First-principles data

compound	space group	system	functional	remark	result	lab value
CdMgZnSSe2	Cc	-	hybrid DFT (HSE06)	-	crystallographic density D_x 4.361 g cm⁻³; mean nearest-neighbour (NN) spacing 2.443 Å; lattice parameter along the a axis 7.160 Å; cell parameter along the b axis 12.36 Å; unit-cell edge length c 7.151 Å; lattice angle β of the conventional cell 109.3 deg	-
F6InNaZr	P312, #149	-	DFT (r2SCAN)	-	crystallographic density D_x 3.431 g cm⁻³; mean nearest-neighbour (NN) spacing 2.134 Å; lattice parameter along the a axis 5.869 Å; average Zr-site bond length (6 nearest neighbors) 2.019 Å	-
BiHMgPb	P4/nmm, #129	-	DFT (r2SCAN)	-	crystallographic density D_x 7.846 g cm⁻³; mean nearest-neighbour (NN) spacing 2.706 Å; lattice parameter along the a axis 4.611 Å; unit-cell edge length c 8.790 Å; average Pb-site bond length (4 nearest neighbors) 2.469 Å	-
Cd2Cl4I2Mn	C2/m, #12	-	r2SCAN+rVV10	-	crystallographic density D_x 4.323 g cm⁻³; mean nearest-neighbour (NN) spacing 2.646 Å; lattice parameter along the a axis 6.835 Å; cell parameter along the b axis 11.58 Å; unit-cell edge length c 6.607 Å; lattice angle β of the conventional cell 97.12 deg	-
double perovskite Sr2AlTaO6	Fm-3m	-2.4% uniaxial strain along [001]	hybrid DFT (HSE06)	-	crystallographic density D_x 6.832 g cm⁻³; mean nearest-neighbour (NN) spacing 2.069 Å; distance from aluminum to the closest atom in its first coordination shell 1.848 Å; maximum distance from Al to its first-shell neighbors 1.935 Å; mean transverse strain ε_trans 0.692 %	-
AuSnIn2	Pm	-	DFT (r2SCAN)	-	crystallographic density D_x 9.089 g cm⁻³; mean nearest-neighbour (NN) spacing 2.835 Å; lattice parameter along the a axis 4.420 Å; cell parameter along the b axis 3.569 Å; unit-cell edge length c 6.688 Å; lattice angle β of the conventional cell 109.2 deg	-
AlAs3Ga4N2	C2, #5	-	DFT (r2SCAN)	-	crystallographic density D_x 5.403 g cm⁻³; mean nearest-neighbour (NN) spacing 2.110 Å; lattice parameter along the a axis 11.35 Å; cell parameter along the b axis 5.187 Å; unit-cell edge length c 8.126 Å; lattice angle β of the conventional cell 134.1 deg	-
ZnNi5V4O16	C2/m	-	hybrid DFT (HSE06)	-	crystallographic density D_x 4.856 g cm⁻³; mean nearest-neighbour (NN) spacing 1.779 Å; lattice parameter along the a axis 11.38 Å; cell parameter along the b axis 5.972 Å; unit-cell edge length c 8.236 Å; lattice angle β of the conventional cell 90.00 deg	-
Au2B2SSeTe2	C2, #5	-	DFT (r2SCAN)	-	crystallographic density D_x 7.852 g cm⁻³; mean nearest-neighbour (NN) spacing 2.196 Å; lattice parameter along the a axis 11.03 Å; cell parameter along the b axis 6.186 Å; unit-cell edge length c 5.567 Å; lattice angle β of the conventional cell 119.5 deg	-
germanium(IV) sulfide	P63/mmc, #194	-	r2SCAN+D3(BJ)	-	crystallographic density D_x 4.069 g cm⁻³; mean nearest-neighbour (NN) spacing 2.467 Å; lattice parameter along the a axis 3.380 Å; minimum nearest-neighbour distance for Ge 2.467 Å	GeS2 (orthorhombic, Fdd2): density 2.94 g/cm³ (287 K)
AgSb	I41/amd, #141	-	DFT-PBEsol	-	crystallographic density D_x 8.820 g cm⁻³; mean nearest-neighbour (NN) spacing 3.001 Å; lattice parameter along the a axis 4.243 Å; unit-cell edge length c 9.604 Å; average Sb-site bond length (12 nearest neighbors) 3.136 Å	-
HgCdSSe	R3m	-	DFT (r2SCAN)	-	crystallographic density D_x 6.422 g cm⁻³; mean nearest-neighbour (NN) spacing 2.578 Å; lattice parameter along the a axis 4.268 Å; unit-cell edge length c 20.85 Å; average Hg-site bond length (4 nearest neighbors) 2.612 Å	-
AsPdSc	Pnma, #62	-	DFT (r2SCAN)	-	crystallographic density D_x 7.335 g cm⁻³; mean nearest-neighbour (NN) spacing 2.598 Å; lattice parameter along the a axis 6.731 Å; cell parameter along the b axis 3.937 Å; unit-cell edge length c 7.732 Å; average Sc-site bond length (11 nearest neighbors) 2.954 Å	-
KRbNa2Se2	P4mm	-	DFT (r2SCAN)	-	crystallographic density D_x 3.027 g cm⁻³; mean nearest-neighbour (NN) spacing 3.079 Å; lattice parameter along the a axis 4.816 Å; unit-cell edge length c 7.770 Å; average K-site bond length (9 nearest neighbors) 3.578 Å	-
Ag2Al3In3	R32, #155	-	DFT (r2SCAN)	-	crystallographic density D_x 6.595 g cm⁻³; mean nearest-neighbour (NN) spacing 2.758 Å; lattice parameter along the a axis 7.715 Å; unit-cell edge length c 9.395 Å; average In-site bond length (14 nearest neighbors) 3.187 Å	-
magnesium indium selenide	P-42m, #111	-	DFT (r2SCAN)	-	crystallographic density D_x 4.714 g cm⁻³; mean nearest-neighbour (NN) spacing 2.589 Å; lattice parameter along the a axis 5.817 Å; unit-cell edge length c 5.932 Å; average In-site bond length (4 nearest neighbors) 2.608 Å	-
CAS2	P-3, #147	-	hybrid DFT (HSE06)	-	crystallographic density D_x 2.758 g cm⁻³; mean nearest-neighbour (NN) spacing 1.693 Å; lattice parameter along the a axis 5.113 Å; unit-cell edge length c 7.398 Å; average Ca-site bond length (6 nearest neighbors) 2.441 Å	CaAl2Si2O8 (hexagonal anorthite): density 2.786 g/cm³
CaPt2TiY	I-4m2, #119	-	DFT (r2SCAN)	-	crystallographic density D_x 8.200 g cm⁻³; mean nearest-neighbour (NN) spacing 2.822 Å; lattice parameter along the a axis 4.562 Å; unit-cell edge length c 11.04 Å; average Y-site bond length (4 nearest neighbors) 2.705 Å	-
BiBr4HgSnTl	Cm, #8	-	DFT (r2SCAN)	-	crystallographic density D_x 5.877 g cm⁻³; mean nearest-neighbour (NN) spacing 2.902 Å; lattice parameter along the a axis 15.58 Å; cell parameter along the b axis 4.879 Å; unit-cell edge length c 8.296 Å; lattice angle β of the conventional cell 109.5 deg	-
Al2Hf	P6/mmm, #191	-	DFT (r2SCAN)	-	crystallographic density D_x 7.385 g cm⁻³; mean nearest-neighbour (NN) spacing 2.691 Å; average bond length from Al to its 3 closest atoms 2.546 Å	Al2Hf (P63/mmc): density 7.532 g/cm³ (X-ray)
V6MoW3	Amm2	-	DFT (r2SCAN)	-	crystallographic density D_x 11.16 g cm⁻³; mean nearest-neighbour (NN) spacing 2.632 Å; lattice parameter along the a axis 4.323 Å; cell parameter along the b axis 4.334 Å; unit-cell edge length c 15.13 Å; average bond length from W to its 8 closest atoms 2.644 Å	-
Ba2LuO6P	Fm-3m, #225	-	DFT (r2SCAN)	doubtful: two programs disagree under PBEsol	crystallographic density D_x 7.579 g cm⁻³	-
AlIn3O4Cl4	Fmm2	-	r2SCAN+D3(BJ)	-	crystallographic density D_x 4.357 g cm⁻³; mean nearest-neighbour (NN) spacing 2.152 Å; lattice parameter along the a axis 6.908 Å; cell parameter along the b axis 7.870 Å; unit-cell edge length c 16.19 Å; average bond length from In to its 6 closest atoms 2.290 Å	-
As2LaSb2Sr	Amm2, #38	-	DFT-PBEsol	-	crystallographic density D_x 6.340 g cm⁻³; mean nearest-neighbour (NN) spacing 2.945 Å; lattice parameter along the a axis 4.301 Å; cell parameter along the b axis 4.367 Å; unit-cell edge length c 17.29 Å; average La-site bond length (10 nearest neighbors) 3.246 Å	-